First-principles data

1. tetragonal Sn1 Ta1 Ti2 (space group P4/mmm, No. 123): r²SCAN total DOS at the Fermi energy calculated with SOC 0.64 per eV per atom
2. GeS (space group P4/nmm): r²SCAN+rVV10 density ρ 4.21 g cm⁻³; vs lab value: GeS (amorphous): density = 3.31 g/cm³ (freshly precipitated powder)
3. orthorhombic Ag2 Ba6 Zn1 (space group Fmmm, No. 69): r²SCAN+rVV10 σ_abs/V for a small spherical nanoparticle in water at λ = 400–700 nm 38 μm²/μm³, σ_abs/V for a small spherical nanoparticle in water at λ = 700–1350 nm 7.5 μm²/μm³
4. tetragonal Ni1 Pd1 Rh2 (space group P4/mmm, No. 123): HSE computed band-gap energy 0.00 eV
5. rhombohedral Ag4 In1 P10 (space group R3m, No. 160): r²SCAN N(EF) 0.35 per eV per atom
6. triclinic C7H7ClN2S (space group P-1, No. 2): r²SCAN+rVV10 computed band-gap energy 3.57 eV
7. β-Pb3V2O8: r²SCAN Pb 6s orbital occupancy per atom 1.8, normalized first moment of the occupied Pb 6s projected density of states about the VBM -5.22 eV, Pb 6p orbital occupancy per atom 0.8, normalized first moment of the occupied Pb 6p projected density of states about the VBM -3.09 eV, V 3d orbital occupancy per atom 3.0, normalized first moment of the occupied V 3d projected density of states about the VBM -3.14 eV
8. orthorhombic ordered InSb0.75P0.25 (space group Pmm2, No. 25): r²SCAN+rVV10 average QTAIM atomic volume of In 25.9 Å^3, average QTAIM atomic volume of Sb 40.6 Å^3, average QTAIM atomic volume of P 31.6 Å^3
9. triclinic C28H34 (space group P-1, No. 2): r²SCAN+rVV10 me* at 8° from a 2.9 mₑ, effective electron mass at 10° to the b* axis 14 mₑ
10. M-type hexaferrite BaFe12O19: r²SCAN+U shear elastic modulus 81.3 GPa, elastic modulus 212 GPa, Poisson's ratio ν 0.31, density ρ 5.26 g cm⁻³, bulk modulus −V(∂P/∂V) 181 GPa, elastic anisotropy (universal index) 0.08; vs lab value: Young's modulus = 180 GPa (ceramic, 296 K, sintered magnet), Poisson's ratio = 0.28 (ceramic, 296 K, sintered magnet), density = 5.3 g/cm³ (magnetoplumbite, powder)
11. trigonal Co1 Ni1 (space group P-3m1, No. 164): r²SCAN total magnetic moment per atom 1.26 μB per atom; vs lab value: Co1 Ni1 (Fm-3m): saturation moment per atom = 1.2 μB (extrapolated to 0 K and infinite field, magnetic induction)
12. Ba3SrPt2 (space group C2/m): r²SCAN+rVV10 total DOS at the Fermi energy calculated with SOC 0.43 per eV per atom